ωB97M-V//ωB97X-D3(BJ) gives the gas-phase dissociative electron attachment e⁻ + ZrF4(thf) → ZrF3(thf) + F⁻ (thf: tetrahydrofuran) (remark: not checked against measurements) a thermodynamic energy threshold E_thr at 0 K of 3.44 eV.